Calculated properties

1. LiMnCoSb in #216: r²SCAN energy change from FM to the most stable non-FM ordering 131 meV per magnetic atom
2. Cu3In2Ga3P2S6 in I-42m, (213) surface: r2SCAN+rVV10 (remark: may be polar) surface energy 0.9 J/m2
3. HfN (01-18) surface in #166: r²SCAN surface energy 2.2 J/m2
4. BaSn₂O₅ in #12: r²SCAN calculated Eg (direct) 0.74 eV
5. BiGeSe₃ in #148, non-spin-polarized: r2SCAN+rVV10 calculated E_gap 0.6 eV
6. NiBBi in #62: r2SCAN+rVV10 magnetic moment per atom 0.0 μ_B/atom
7. ZnScO in #148: r²SCAN magnetic moment per atom 0.0 μ_B/atom
8. defect chalcopyrite HgAl₂Se₄: r²SCAN reaction energy for release of solid selenium 0.77 eV per Se atom, first-step mass loss due to Se release 13.8 %
9. In₇Ge₃ in #164: GGA-PBEsol magnetic moment per atom 0.0 μ_B/atom
10. Sm₂CuO₄ in #64: r2SCAN+U volume per atom 13 Å3/atom
11. Ir₂CoAl in #123: r²SCAN volume per atom 13 Å3/atom
12. RhC₂O₅ in #29: r2SCAN+rVV10 calculated density 3.38 g/cm^3, energy above the lowest-energy combination of other phases 79 meV/atom, cohesive energy (E_coh) 5.59 eV/atom